DFT results

Compound	Space group	Case	Theory	Result
Pd$_2$AuSn	P4/mmm	-	GGA-PBEsol	volume per atom 16.5 Å^3/atom
WCo$_4$NiSi$_9$	R3m	uniaxial ε_[1$\bar{1}$00] = -3.6%, ε$_⊥$ = 0	HISS	DOS within ~0.4 eV of E$_F$ 0.236 states/eV per atom
HgClI	P2$_1$/m	-	rev-vdW-DF2	ρ 5.844 g/cm³; mean NN distance 2.515 Å; cell length a 6.768 Å; b lattice parameter 4.518 Å; cell parameter along the c axis 6.937 Å; angle between the a and c axes of the conventional cell 103.5 degrees
TiSTe	I2$_1$2$_1$2$_1$	-	MACE-MPA-0 (machine-learned potential)	formation energy from the elements -0.74 eV/atom
ordered Zr$_{0.5}$Ti$_{0.5}$VPd$_6$	I4/mmm	-	MACE-MPA-0 (machine-learned potential)	volume per atom 15.4 Å^3/atom
Rh2O3(II)-type Fe$_2$O$_3$	-	uniaxial ε_[100] = +1%, ε$_⊥$ = 0	PBEsol+DMFT	max. long-lived d moment (PM state) 4.725 Bohr magnetons; largest instantaneous d-shell moment m$_{inst}$ 4.750 Bohr magnetons
TaWSn$_2$S$_8$	P3m1	using the TaWV$_2$S$_8$ cell parameters	GGA-PBEsol	DOS within ~0.4 eV of E$_F$ 0.301 states/eV per atom
Pt$_3$CuAl$_4$	Pmmm	-	GGA-PBEsol	computed band-gap energy 0.00 eV